DFT results

Calculations on the reaction O-[C4H12NSi]* + Hf(OiPr)4 → O-Hf(OiPr)3* + [C4H12NSi]OiPr (Hf(OiPr)4 = tetraisopropoxohafnium) at a full inhibitor layer of bis(dimethylamino)dimethylsilane (bound by SiMe2(NMe2)2 + H* → SiC4H12N* + C2H7N; 1.7 per nm²), less one molecule per cell, on amorphous HfO2 surface with an OH density of 6.7 nm⁻² (in-plane cell area 1.19 nm², pressure of the gas 10 Pa) with transition-state theory on HSE06-D3(BJ)//r2SCAN+rVV10 (remark: not checked against measurements; crowded by its periodic images; one patch of a glass that a learned potential made; with estimated vibrations) yield a log10 of net reaction events per site per second at 150 °C, disregarding competing reactions of -6.6, a log10 of net reaction events per site per second at 250 °C, disregarding competing reactions of -3.8 and a log10 of net reaction events per site per second at 350 °C, disregarding competing reactions of -4.3.
Calculations on bis(ethylcyclopentadienyl)ruthenium adsorbed on a full inhibitor layer of acetic acid (bound by AcOH + OH* → C2H3O2* + H2O; 3.8 per nm²), less one molecule per cell, on disordered RuO2 layer on Ru(0001), with 3.8 OH per nm² (a model of ruthenium's native oxide) (in-plane cell area 1.57 nm²) with r2SCAN+rVV10 (remark: a better pose may have been missed; one patch of a glass that a learned potential made; the reference layer relaxed to a lower form) yield a d(H_ads–O_surf), shortest of 2.40 Å, a height of the precursor's Ru relative to the undisturbed layer's topmost non-H atom of 0.0 Å and a net molecular charge in the adsorbed state (Bader partitioning) of 0.14 e.
With rev-vdW-DF2//r2SCAN+rVV10, we obtain for the reaction O-[C3H9Si]* + MoCl5 → O-MoCl4* + [C3H9Si]Cl at a full inhibitor layer of (dimethylamino)trimethylsilane (bound by SiMe3(NMe2) + H* → SiC3H9* + C2H7N; 3.4 per nm²), less one molecule per cell, on OH/H-terminated Si(100)-(2×1) (one of each per dimer, all OH on the same side of the dimer row) (in-plane cell area 1.18 nm²) (remark: not checked against measurements; an unconfirmed saddle; its electronic state is in doubt) an apparent barrier (transition state vs. separated reactants) of 1.01 eV.
With transition-state theory on optB88-vdW//r2SCAN+rVV10, we obtain for MoO2Cl2 adsorbed on a full inhibitor layer of isopropanol (bound by iPrOH → C3H7O* + ½ H2; 5.0 per nm²) on clean (100) surface of TiN (in-plane cell area 1.78 nm², pressure of the gas 10 Pa) (remark: not checked against measurements; its electronic state is in doubt; the adsorbed precursor is ionized, so this holds only at about one per cell; with estimated vibrations) a log10 θ_eq of the intact molecule at 400 °C, neglecting reactions of -5.8.
With transition-state theory on optB88-vdW//r2SCAN+rVV10, we obtain for the reaction Ru(C6H6)(chd) → C12H13Ru* + H* (by C-H scission; Ru(C6H6)(chd) = (benzene)(1,3-cyclohexadiene)ruthenium) at a full inhibitor layer of aniline (bound by aniline → C6H6N* + ½ H2; 5.4 per nm²), less one molecule per cell, on bare Cu(111) (1.48 nm² cell, gas at 10 Pa) (remark: not checked against measurements; a higher saddle may lie on the way; an unconfirmed saddle; with estimated vibrations) an Arrhenius activation energy referenced to the adsorbed state at 250 °C of 3.40 eV, a log10 k_fwd (k_fwd in s⁻¹, adsorbed reactant) at 250 °C of -19.2 and a log10 of the reaction probability per surface collision at 250 °C of -30.2.
With transition-state theory on r2SCAN+rVV10, we obtain for the reaction HfCp(OMe)3 → Hf(C5H5)(OMe)2* + OMe* (HfCp(OMe)3 = (cyclopentadienyl)trimethoxohafnium) on bare TiSi2 (C54) (001) (in-plane cell area 1.57 nm², pressure of the gas 10 Pa) (remark: this method missed its lab check on sticking probabilities; other bonds change too; the product can fall back, so it assumes a further step that takes 1 s; the slab has a lower form) a log10 of net reaction events per site per second at 150 °C, disregarding competing reactions of -0.5, a log10 of net reaction events per site per second at 250 °C, disregarding competing reactions of -0.2, a log10 of net reaction events per site per second at 350 °C, disregarding competing reactions of -0.1 and a log10 of net reaction events per site per second at 450 °C, disregarding competing reactions of 0.1.
With r2SCAN+rVV10, we obtain for the reaction MeSO3H → CH3O3S* + H* (by C-H scission; MeSO3H = methanesulfonic acid) on pristine Ru(0001) (in-plane cell area 1.01 nm²) (remark: not checked against measurements) a ΔE_rxn (separated reactants → adsorbed products, surface annealed) of -1.90 eV.
Calculations on dicobalt hexacarbonyl tert-butylacetylene adsorbed on a full inhibitor layer of (dimethylamino)trimethylsilane (bound by SiMe3(NMe2) + H* → SiC3H9* + C2H7N; 0.7 per nm²) on methylated amorphous SiO2 with 2.8 × 10¹⁴ Si-CH3/cm² and 1.4 × 10¹⁴ OH/cm² (SiOCH model) (in-plane cell area 1.45 nm²) with rev-vdW-DF2//r2SCAN+rVV10 (remark: not checked against measurements; one patch of a glass that a learned potential made; the slab may have a lower form) yield an energy change on adsorption of the intact molecule (negative if bound) of -0.64 eV.
Calculations on SiCl4 adsorbed on 2×1 reconstruction of the Si0.5Ge0.5 (100) surface terminated with one hydrogen per dimerized atom (in-plane cell area 1.22 nm²) with transition-state theory on ωB97M-V//r2SCAN+rVV10 (remark: not checked against measurements; one random arrangement of the alloy) yield a common logarithm of k_des in s⁻¹ for the molecularly adsorbed species leaving intact at 150 °C of 11.8, a common logarithm of k_des in s⁻¹ for the molecularly adsorbed species leaving intact at 250 °C of 12.6 and a common logarithm of k_des in s⁻¹ for the molecularly adsorbed species leaving intact at 350 °C of 13.1.
Calculations on the reaction MoCl5 → MoCl4* + Cl* at a full inhibitor layer of FC6H4NH2 (bound by FC6H4NH2 → C6H5NF* + ½ H2; 2.6 per nm²) on pristine Mo(110) (in-plane cell area 1.54 nm², pressure of the gas 10 Pa) with transition-state theory on optB88-vdW//r2SCAN+rVV10 (remark: not checked against measurements; from a constrained structure, not a true saddle; other bonds change too; the inhibitors move aside, over an unknown barrier; with estimated vibrations) yield a base-10 logarithm of the reverse rate coefficient in s⁻¹ at 400 °C of 10.1.
With r2SCAN+rVV10, we obtain for the reaction C4H9S* → C4H9* + S* at a full inhibitor layer of butanethiol (bound by BuSH → C4H9S* + ½ H2; 5.3 per nm²) on (2×1)-O/W(110) with 1/2 ML of O at 3-fold sites (in-plane cell area 1.70 nm²) a S–C separation at the saddle point for the bond that breaks of 2.65 Å and a lower limit of the transition-state imaginary frequency of 115 1/cm.
With rev-vdW-DF2//r2SCAN+rVV10, we obtain for MoCl5 adsorbed on a full inhibitor layer of butylphosphonic acid (bound by BuPO3H2 + OH* → PC4H10O3* + H2O; 3.4 per nm²) on amorphous MoO3 with 4.1 OH per nm² (a model of molybdenum's native oxide) (1.46 nm² cell) (remark: not checked against measurements; includes a rearrangement of the surface; one patch of a glass that a learned potential made) an energy change on adsorption of the intact molecule (negative if bound) of -0.99 eV.
Calculations on the reaction N-H* + MoCp2H2 → N-MoH2(C5H5)* + CpH (MoCp2H2 = bis(cyclopentadienyl)dihydridomolybdenum) at a full inhibitor layer of acetic acid (bound by AcOH + NH2* → C2H3O2* + NH3; 4.3 per nm²), less one molecule per cell, on amorphous Si3N4 surface with 4.3 NH2 nm⁻² and 4.3 NH nm⁻² (in-plane cell area 1.16 nm²) with ωB97M-V//r2SCAN+rVV10 (remark: not checked against measurements; its edge-sharing tetrahedra may be unusually reactive; one patch of a glass that a learned potential made; the slab has a lower form) yield an apparent barrier (transition state vs. separated reactants) of 2.99 eV, a ΔE‡ (from the adsorbed state) of 4.00 eV, a ΔE‡ shift of the TS level by the inhibitor (inhibited − uninhibited, best site on each) of 1.20 eV, a reaction energy from the separated reactants to the adsorbed products of 2.08 eV and a reaction energy including product desorption, relative to the separated reactants of 2.37 eV.
Calculations on the reaction C2H3O2* → C2H3O* + O* at a full inhibitor layer of acetic acid (bound by AcOH → C2H3O2* + ½ H2; 5.2 per nm²) on bare TaN(100) (cubic, distorted) (in-plane cell area 1.54 nm²) with transition-state theory on rev-vdW-DF2//r2SCAN+rVV10 (remark: r2SCAN+rVV10 missed its lab check on layers' densities and losses; a structure isn't fully relaxed; the ideal slab's distortion is peculiar to this cell; with estimated vibrations) yield a log10 k_fwd (k_fwd in s⁻¹) at 250 °C of -6.5.
Calculations on the reaction MoCl5 → MoCl4* + Cl* at a full inhibitor layer of aniline (bound by aniline → C6H6N* + H*; 3.6 per nm²), less one molecule per cell, on CoSi2(111) terminating in a Si-Co-Si sandwich layer, without adsorbates (in-plane cell area 1.10 nm², pressure of the gas 10 Pa) with transition-state theory on r2SCAN+rVV10 (remark: not checked against measurements; from a constrained structure, not a true saddle; with estimated vibrations) yield a log10 of net reaction events per site per second at 250 °C, disregarding competing reactions of 4.1, a log10 of net reaction events per site per second at 400 °C, disregarding competing reactions of 4.1 and a log10 of net reaction events per site per second at 550 °C, disregarding competing reactions of 4.0.
Calculations on the reaction O-H* + HfCl4 → O-HfCl3* + HCl at a full inhibitor layer of trimethoxy(propyl)silane (bound by Si(nPr)(OMe)3 + H* → SiC5H13O2* + CH4O; 2.0 per nm²) on amorphous TiO2 with 4.1 OH per nm² (1.46 nm² cell, gas at 10 Pa) with transition-state theory on HSE06-D3(BJ)//r2SCAN+rVV10 (remark: not checked against measurements; from a constrained structure, not a true saddle; one patch of a glass that a learned potential made; the rate leaves out the wait in a deeper state, so may be far too fast; the top may be a constrained point on the way into the layer; with estimated vibrations) yield a log10 of the reaction probability per surface collision at 250 °C of 0.0.
With transition-state theory on rev-vdW-DF2//r2SCAN+rVV10, we obtain for the reaction CoCp(CO)2 → Co(C5H5)(CO)* + CO* (CoCp(CO)2 = dicarbonyl(cyclopentadienyl)cobalt) at a full inhibitor layer of (dimethylamino)trimethylsilane (bound by SiMe3(NMe2) → SiC5H14N* + ½ H2; 2.0 per nm²), less one molecule per cell, on pristine Co(0001) (in-plane cell area 1.47 nm², pressure of the gas 10 Pa) (remark: not checked against measurements; the product can fall back, so it assumes a further step that takes 1 s; with estimated vibrations) a log10 of net reaction events per site per second at 150 °C, disregarding competing reactions of 2.7, a log10 of net reaction events per site per second at 250 °C, disregarding competing reactions of 2.3 and a log10 of net reaction events per site per second at 350 °C, disregarding competing reactions of 2.0.
With transition-state theory on optB88-vdW//r2SCAN+rVV10, we obtain for the reaction Ru(EtCp)2 → Ru(EtCp)* + EtCp* (Ru(EtCp)2 = bis(ethylcyclopentadienyl)ruthenium) on pristine NiSi(010) in the Pnma setting, where b is the smallest lattice parameter (in-plane cell area 1.13 nm², pressure of the gas 10 Pa) (remark: r2SCAN+rVV10 missed its lab check on sticking probabilities; a higher saddle may lie on the way; crowded by its periodic images; the slab has a lower form) a base-10 logarithm of the reverse rate coefficient in s⁻¹ at 250 °C of 0.5 and a log10 of the reaction probability per surface collision at 250 °C of 0.0.
With transition-state theory on optB88-vdW//r2SCAN+rVV10, we obtain for HfCl4 adsorbed on a full inhibitor layer of (dimethylamino)trimethylsilane (bound by SiMe3(NMe2) + H* → SiC3H9* + C2H7N; 2.8 per nm²), less one molecule per cell, on hydroxylated (0001) face of hexagonal wurtzite ZnO with OH in bridging positions at 5.6 groups per nm² (in-plane cell area 1.44 nm², pressure of the gas 10 Pa) (remark: not checked against measurements; the polar slab has an unscreened field; with estimated vibrations) a log10 θ_eq of the intact molecule at 250 °C, neglecting reactions of 0.0.
With r2SCAN+rVV10, we obtain for (tert-butyl)phosphine adsorbed on H-passivated Ge(100)-2×1 with each dimer atom bonded to one H (in-plane cell area 1.28 nm²) a Δμ_z of the cell on adsorption, with z along the outward normal and positive meaning positive end outward of 0.24 e Å, a ΔZPE for adsorption of 0.02 eV and a harmonic adsorption entropy at 250 °C and 1 bar of -153 J/(mol K).
With ωB97M-V//r2SCAN+rVV10, we obtain for the reaction [C5H7O2]* + Zr(NMe2)4 → NMe2* + [C5H7O2]Zr(NMe2)3* (Zr(NMe2)4 = tetrakis(dimethylamido)zirconium) at a full inhibitor layer of acetylacetone (enol) (bound by Hacac + OH* → C5H7O2* + H2O; 3.0 per nm²) on hydroxylated m-ZrO2(-111) with 4.5 bridging OH/nm² (in-plane cell area 1.33 nm²) (remark: not checked against measurements; a higher saddle may lie on the way; an unconfirmed saddle) an apparent barrier (transition state vs. separated reactants) of 1.79 eV and a ΔE‡ (from the adsorbed state) of 2.54 eV.
With rev-vdW-DF2//r2SCAN+rVV10, we obtain for H2O adsorbed on a full inhibitor layer of acetic acid (bound by AcOH → C2H3O2* + ½ H2; 7.2 per nm²) on pristine Pt(111) (in-plane cell area 1.67 nm²) (remark: r2SCAN+rVV10 missed its lab check on layers' densities and losses; includes a rearrangement of the surface) an energy change on adsorption of the intact molecule (negative if bound) of -0.51 eV.
Calculations on tetrakis(dimethylamido)hafnium adsorbed on bare β-Mo2N(001) (1.44 nm² cell, gas at 10 Pa) with transition-state theory on rev-vdW-DF2//r2SCAN+rVV10 (remark: not checked against measurements; its electronic state is in doubt; r2SCAN+rVV10's magnetism here may be an artefact; the slab has a lower form) yield a log10 θ_eq of the intact molecule at 250 °C, neglecting reactions of 0.0.
Calculations on the reaction Ru(chd)(CO)3 → C9H7O3Ru* + H* (by C-H scission; Ru(chd)(CO)3 = tricarbonyl(1,3-cyclohexadiene)ruthenium) on native oxide of tungsten, modeled as amorphous WO3 with 4.1 OH per nm² (in-plane cell area 1.46 nm²) with r2SCAN+rVV10 (remark: not checked against measurements; one patch of a glass that a learned potential made; the product isn't quite the equation's) yield a reaction energy from the separated reactants to the adsorbed products of 0.44 eV.